## monoclinic ZrO2 (P21/c), N on O's site next to a vacancy of O, in the lowest form on its migration path
PBEsol results
remark: a rival form or path lies close; not checked against measurements
relaxation volume ΔV_rel of the +1 charge state, Fermi energy at the valence band edge: 0.6 Å3
Ω_rel for q = +1 with EF at the conduction-band minimum: 1.5 Å3

## the gas-phase ion-pair formation e⁻ + MoF3(NH2) → MoF3⁺ + NH2⁻ + e⁻
PBE0-D3(BJ)//ωB97X-D3(BJ) results
remark: not checked against measurements
thermochemical threshold at 0 K: 11.85 eV